r2SCAN+rVV10//rev-vdW-DF2 predicts that the reaction AlH3F* + RuOF3* → RuHOF3* + AlH2F* on Ru(0001) (remark: this method puts whole depositions too far uphill) has a ΔrE for separately adsorbed species of 0.58 eV.

RPBE//rev-vdW-DF2 predicts that conversion of the ring species cyclo[CH2CH2CH2CH2CH2CH2]* to cyclo[CH2CH2CH2CH2CH2CH]* with release of H* onto Mo(111) (remark: not checked against measurements) has a ΔrE for separately adsorbed species of 0.03 eV.